First-principles data

Nb2MoIr (space group Fm-3m)
functional: PET-OMAD-S (machine-learned potential)
lowest q = 0 optical phonon frequency ν$_{opt}$ (minus sign if imaginary): 133.7 cm^-1

SrCaAl2 (space group Amm2)
functional: DFT (PBEsol)
formation energy: -0.19 eV per atom

Be1 Hg4 S4 Se1 (space group #160)
functional: DFT (PBEsol)
elastic constant C$_{44}$: 16.98 GPa
Hill-averaged Poisson ratio: 0.368
polycrystalline longitudinal sound velocity: 3.446 km s⁻¹
speed of sound (shear waves, polycrystal): 1.574 km s⁻¹
Debye temperature from elastic constants: 184.2 K

RbKAs2F8 (space group C2)
functional: r2SCAN meta-GGA
average ε$_{∞}$: 2.132
long-wavelength refractive index n$_{∞}$ averaged over polarisation directions: 1.460

Au1 La3 S6 (space group #2), under biaxial strain of -3.6% in the (001) plane
functional: HSE06 hybrid DFT
calculated electronic band gap: 1.34 eV

mitrofanovite Pt$_{3}$Te$_{4}$ (space group #166)
functional: HSE06 hybrid DFT
remark: doubtful: it includes the strain energy of another functional's geometry
formation energy: -0.28 eV per atom

C2 Nb2 Ta1 (space group #127)
functional: DFT (PBEsol)
electronic DOS in a window of about ±0.4 eV centered on the Fermi energy: 0.433 states/eV per atom
VRH shear modulus G: 150.1 GPa
Hill Young's modulus E$_{H}$: 383.1 GPa
elastic constant C$_{11}$: 486.7 GPa
elastic constant C$_{12}$: 200.2 GPa
elastic constant C$_{13}$: 188.7 GPa

Nb2WB6 (space group R-3m)
functional: PET-OMat-S (machine-learned potential)
formation energy: -0.48 eV per atom